DFT results

In5P3As2 [C2], (100) surface, 14.1 Å film; HSE06 hybrid DFT; IP 4.75 eV
tetragonal ordered Cd0.25Zn0.75Te [P-4m2], substitutional Cl on the Te site (ClTe) (next to 2 Cd and 2 Zn), 1-in-16 replacement; MACE-MPA-0 (machine-learned potential); substitution energy -0.36 eV
SnSe2, substitutional Cl on the Se site (ClSe) in a sheet, 1-in-24 replacement; r2SCAN meta-GGA; a-axis lattice constant 3.841 Å; distance between the outermost atomic planes 3.220 Å; average nearest-neighbor distance at the 3-coordinate dopant site 2.820 Å; change in the in-plane area per atom 0.302 %
Au2Ag7Ga2 [C2/m]; GGA-PBEsol; D(E) averaged from about 0.4 eV below to about 0.4 eV above EF 0.269 states/eV per atom
trigonal ZrMgSb2 [P-3m1], substitutional Cu on the Mg site (CuMg), 1-in-9 replacement; v2-sregTM; D(E) averaged from about 0.4 eV below to about 0.4 eV above EF 0.339 states/eV per atom
rhombohedral MoCu2Cl6 [R-3]; PBEsol+DMFT; largest paramagnetic-state d-shell local moment at long times 2.114 Bohr magnetons; maximum instantaneous local moment of a d shell 2.561 Bohr magnetons
trigonal SnPbMgS3(11-20) [P3m1], 7.9-Å-thick slab; SCAN+rVV10; EA 3.33 eV
Ba2RuInO6 [Fm-3m], Hg substituting for In, 1 in 4; r²SCAN+rVV10 (remark: not the ground state); substitution energy 4.92 eV